Calculations on a Zn atom (neighbours O at 1.93, 1.95 and 1.97 Å; H at 1.61 Å; nearest metal Zn at 2.60 Å; 1.61 Å from the defect) at interstitial H (charge -1; as H on metal; nearest metals Zn at 1.6 Å, Zn at 1.9 Å, In at 2.7 Å, Zn at 2.9 Å and Zn at 2.9 Å) in non-crystalline In-Zn oxide of metal composition In:Zn = 1:3 with r2SCAN (remark: not checked against measurements; a learned potential made the glass; usually not the lowest form at this charge; includes a lasting rearrangement of the glass; without the cell's charged background, about 0.2 eV higher per unit of positive charge; with the core hole its sign may differ) yield an initial-state Zn 1s binding-energy shift (relative to its element's mean in the defect-free film) of 0.65 eV and an initial-state Zn 1s binding-energy shift (relative to the same atom without the defect) of 0.63 eV.